compound; symmetry; method; bulk modulus B [GPa]
Na2PPt3; R-3m; DFT-r2SCAN; 134
AlLiMgO3; Imm2; DFT-r2SCAN; 166
B2InIr5Lu2; P4/mbm; DFT-r2SCAN; 221
CmFeB; P4/nmm; DFT-r2SCAN; 69
As2CdMgZn; P3m1; r2SCAN+rVV10; 64
Zr6PtPb; Pm-3; DFT-r2SCAN; 117
O9Ti3Y2; P212121; DFT-r2SCAN; 168
B2CoFe; Pmmn; DFT-r2SCAN; 271